crystal	symmetry	case	method	remark	result
H-covered Ru(0001) (θ = 1 ML, fcc sites)	-	surface Ru atom (bonded to 2 H and 9 Ru; level with the adsorbate-free surface's top heavy atom; one of 2 alike) beside reacted CF2 (turned into CHF2 (with H from the slab, on Ru)), adsorbed at a surface density of 0.99 × 10¹⁴ per cm²	r²SCAN on r²SCAN+rVV10 geometries	other products may be lower	initial-state Bader charge of Ru (no core hole) 0.14 e; atoms-in-molecules (AIM) charge on Ru with the core vacancy present and its charge counted -0.17 e; peak-to-peak variation of the initial-state ruthenium 3d5/2 shift among like atoms 0.10 eV
bare, unpassivated (110) RuAl	-	surface Ru atom (bonded to 6 Al and 4 Ru, and to C and Ga of the adsorbate; 0.2 Å above the adsorbate-free surface's top heavy atom) beside intact adsorbed GaEt3, adsorbed at a surface density of 1.00 × 10¹⁴ per cm²	r²SCAN on r²SCAN+rVV10 geometries	partly dissociated, with a bond stretched by over 18%; at best metastable, as a reacted form is lower	initial-state Bader charge of Ru (no core hole) -1.49 e; atoms-in-molecules (AIM) charge on Ru with the core vacancy present and its charge counted -1.40 e
TiN	Fm-3m	Ru migration by the vacancy mechanism, on N's site, paired with a vacancy of N	r²SCAN	-	Bader charge on Ru at the saddle point -1.14 e; magnetic moment of Ru at the transition state 0.0 Bohr magnetons; V_rel (saddle point) 20.1 Å^3; shortest Ru-N interatomic distance at the saddle point 2.05 Å; shortest Ru-Ti interatomic distance at the saddle point 2.18 Å